DFT results

MgCl2 (Fm-3m) / rVV10 (remark: doubtful: the cell is unstable against strain in DFT) / single-crystal elastic constant C11 142.3 GPa / single-crystal elastic constant C12 7.40 GPa / single-crystal elastic constant C44 -15.41 GPa
monoclinic Co$_{4}$Ge (No. 15) / PET-OMat-S (machine-learned potential) / heat of formation -0.02 eV per atom
triclinic C$_{12}$H$_{14}$Cl$_{2}$N$_{2}$O$_{8}$ (No. 2) / GW (G0W0@r2SCAN) / computed E$_{g}$ (direct) 6.230 eV
trigonal ScSiTe$_{3}$ (No. 162) / PET-OMAD-S+D3(BJ) (machine-learned potential) / heat of formation -0.64 eV per atom
monoclinic Si$_{2}$C$_{3}$ (No. 12) / MS0 / computed energy band gap 1.63 eV
cubic PbCs$_{2}$F$_{6}$ (No. 225) / r2SCAN / computed E$_{g}$ (direct) 4.628 eV
rhombohedral HgCsN$_{3}$O$_{6}$ (No. 146) / r2SCAN (remark: doubtful) / hole effective mass m$_{h}$* harmonically averaged over directions 1.355 m_0
tetragonal CuPdHf (No. 107) / HSE06 / atomic volume 16.1 Å^3/atom
UPSe (P4/nmm), +2.4% uniaxial strain along [001], other dimensions held / r2SCAN / DOS within ~0.2 eV of E$_{F}$ 0.847 states/eV per atom / spin polarisation of the electronic states near the Fermi level 84.98 % / largest local magnetic moment (spin contribution) 2.435 Bohr magnetons / strain energy E$_{s}$ 3.740 meV/atom / stress along the uniaxial loading direction (positive for tension) 2.386 GPa; vs observed: unstrained UPSe (ZrSiS type, P4/nmm): ordered moment 1.4 μB (for U)
tetragonal FeW$_{2}$B$_{2}$ (No. 127) / LDA / DOS within ~0.2 eV of E$_{F}$ 0.568 states/eV per atom / spin polarisation of the electronic states near the Fermi level -48.17 % / largest local magnetic moment (spin contribution) 1.280 Bohr magnetons
triclinic CF$_{5}$NS$_{2}$ (No. 2) / PET-MAD-S 1.6+D3(BJ) (machine-learned potential) / heat of formation -1.10 eV per atom
monoclinic RhCrCoSe$_{4}$ (No. 8), spin-parallel state / AM05 / atomic volume 16.5 Å^3/atom